* baddeleyite-type hafnia, C_O–Ti_Hf center, charge +1, spin 1/2, on the O site with 3 Hf at a mean 2.08 Å, about C1 symmetry, nucleus: O with 1 C at 1.39 Å, 1 Ti at 2.06 Å and 2 Hf at 2.34 to 2.56 Å, 1.39 Å from the atom with the most spin: HSE (remark: this charge is never the stable one) smallest-magnitude principal value of the ¹⁷O hyperfine tensor 1.95 MHz, ¹⁷O A-tensor eigenvalue of intermediate magnitude 4.86 MHz, ¹⁷O HFC principal value Aii (greatest in magnitude) -50.9 MHz, core-polarisation term of the isotropic ¹⁷O HFCC 14.4 MHz
* non-crystalline In-Zn oxide of metal composition In:Zn = 1:1, O atom (bonded to 3 In and 1 Zn at 2.00 to 2.25 Å), pristine structure from quench run 5: HSE06 on r2SCAN geometries (remark: such values missed their lab check; a learned potential made the glass) NQCC C_Q for ¹⁷O -2.89 MHz